Calculated properties

[HSE06] Au3Ag5In4 (space group P3m1), neutral Ag vacancy (next to 12 Ag), 48-atom cell, from the pure elements (remark: doubtful: it includes the strain energy of another functional's geometry): defect formation energy = 0.93 eV
[GAM] monoclinic SrAlSiN3 (space group P21), neutral Si antisite on the Al site, 48-atom supercell, elemental reference states (remark: doubtful: it includes the strain energy of another functional's geometry): defect formation energy = 1.94 eV
[HSE06] tetragonal Ti2VGe2 (space group P4/mbm), neutral Ge antisite on the vanadium site, 30-atom supercell, elemental reference states (remark: doubtful: it includes the strain energy of another functional's geometry): defect formation energy = 1.81 eV
[HSE06] monoclinic ordered Hf0.6Zr0.4N (space group Cm), neutral N monovacancy (site 3 of 5), 30-atom supercell, elemental reference states (remark: doubtful: it includes the strain energy of another functional's geometry): defect formation energy = 3.28 eV